First-principles data

With r2SCAN meta-GGA, we obtain for Sc5C (R-3m) a ΔHf of -0.28 eV atom⁻¹.
With DFT-LDA, we obtain for a neutral vacant In site in In4Ga3AlSe8 (P-42m) (32-atom supercell, referenced to the pure elements) (remark: doubtful: it includes the strain energy of another functional's geometry) a defect formation enthalpy ΔHf of 1.39 eV.
Calculations on Mg2HfO4(100) surface (C2/m) (slab thickness = 15.8 Å) with HISS+SOC yield an electron affinity χ of 1.59 eV.
Calculations on the neutral Al self-interstitial in Ti2AlN (R3m) (28 atoms/cell) with SCAN (remark: doubtful: the cell, or its vacuum, may be too small for this result) yield an average DOS within approximately ±0.4 eV of the Fermi level of 0.366 states/eV per atom.
With BEEF-vdW, we obtain for Y4SeS2(10-11) surface (R-3m) (slab thickness = 10.0 Å) an average DOS within approximately ±0.2 eV of the Fermi level of 0.705 states/eV per atom.
Calculations on the (100) surface of LiFeN (Pmn21) (4.3 Å film) with DFT-LDA (remark: doubtful) yield a magnetic moment of 0.43 Bohr magnetons per atom.
With HSE12, we obtain for MgTiF6 (P-31c) a computed width of the largest electronic gap close to EF of 7.620 eV and a computed energy of the lowest unoccupied state relative to the highest occupied state of 7.620 eV.
With r2SCAN+SOC, we obtain for Ga3Al2P2Sb3 (R3m) a computed energy gap of 0.00 eV.
With r2SCAN meta-GGA, we obtain for a Zn-for-Al substitution in WAlO4 (C2/m) (x_Zn = 25%) a cell length a of 9.167 Å, a length of lattice vector b of 5.802 Å, a c lattice constant of 4.583 Å, a mean dopant-site bond length (CN = 6) of 2.028 Å and an atomic volume change ΔΩ/Ω0 of 2.545 %.
With r2SCAN meta-GGA, we obtain for a vanadium-for-Al substitution in Al2O3 (aluminium oxide) (Pbcn) (x_V = 6.25%) a net μ_spin per cell of 2 μ_B and a max. atomic spin moment ms of 1.600 μ_B.
With DFT-LDA, we obtain for BaIn2Po4 (I422) a ΔHf of -0.58 eV atom⁻¹.
Calculations on La3IrIn3Sn2 (P-62m) with r2SCAN meta-GGA yield a cell length a of 7.778 Å and a c lattice constant of 4.607 Å.
Calculations on CuIn3P2Te2 (P-4m2) with HSE06 hybrid DFT yield a computed width of the largest electronic gap close to EF of 0.805 eV and a computed energy of the lowest unoccupied state relative to the highest occupied state of 0.805 eV.
With HSE06 hybrid DFT, we obtain for NiAuSn2 (Pmmn) a computed energy gap of 0.00 eV.
Calculations on the (100) surface of Mg2YAu2 (I4/mmm) (8.1 Å film) with TM yield a work function Φ of 3.68 eV.
With HSE06 hybrid DFT, we obtain for a Mn-for-Cr substitution in Fe2CrCSn (P4/mmm) (x_Mn = 25%) an average DOS within approximately ±0.4 eV of the Fermi level of 0.261 states/eV per atom, an electron spin polarization in an energy window around EF of -9.57 %, a net μ_spin per cell of 28.49 μ_B and a max. atomic spin moment ms of 3.109 μ_B.
Calculations on neutral antisite Pd on the Sn sublattice (site 3 of 3) in Sr2Pd3InSn4 (P-4m2) (30-atom supercell, referenced to the pure elements) with r2SCAN+SOC (remark: doubtful: it includes the strain energy of another functional's geometry) yield a defect formation enthalpy ΔHf of 0.54 eV.
Calculations on a Ni-for-Co substitution in V6RuCo (Pm-3) (substituted fraction x = 1/4) with MACE-MPA-0 (machine-learned potential) yield a substitutional energy of 0.09 eV.
With r2SCAN+SOC, we obtain for a neutral Ta vacancy in Ta2NbO6 (P42/mnm) (36-atom cell) an average DOS within approximately ±0.4 eV of the Fermi level of 0.234 states/eV per atom.
With r2SCAN meta-GGA, we obtain for Nb2Pt3 (Immm) an average DOS within approximately ±0.2 eV of the Fermi level of 0.561 states/eV per atom.
Calculations on Cr2CoB2(101) surface (P4/mbm) (slab thickness = 9.1 Å) with r2SCAN meta-GGA (remark: doubtful) yield a max. atomic spin moment ms of 3.087 μ_B.
With DFT-LDA, we obtain for a two-dimensional crystal of MnCoS2 (P-4m2) (3-layer) an average DOS within approximately ±0.2 eV of the Fermi level of 0.669 states/eV per atom.
Calculations on Ta2TiPt2Se10 (P1) with r2SCAN+D3(BJ) yield a cell length a of 3.584 Å, a length of lattice vector b of 8.657 Å and a c lattice constant of 11.11 Å.
With r2SCAN meta-GGA, we obtain for CaZn2P2(10-11) surface (P-3m1) (slab thickness = 12.3 Å) an electron affinity χ of 3.77 eV.